At the PBEsol on r²SCAN+rVV10 geometries level, an unsupported w-ZnO(10-10) film (P6_3mc, 6 cation layers) (2 by 1 cell, each surface having taken up 3 H2O for every 34 Å²) (remark: not checked against measurements) shows an E_rel (refs. bulk P63mc WZ and free H2O, 0 K) of -112.6 meV per cation.